Calculated properties

| Crystal | Symmetry | Theory | Result |
|---|---|---|---|
| Fe$_2$Ti$_2$GeAs | Pmc2$_1$, #26 | r2SCAN meta-GGA | current spin polarization along the optimal direction 15 %; maximum altermagnetic spin splitting 0.44 eV; mean altermagnetic spin-splitting energy ⟨ΔE⟩ 0.075 eV; altermagnetic (AM) stabilisation energy ΔE = min(E$_{non}$-AM) − min(E$_{AM}$) 15.0 meV per magnetic atom |
| Mo$_2$Cr$_2$N$_5$ | I4/mmm, #139 | r2SCAN meta-GGA | E$_{form}$ -0.58 eV per atom |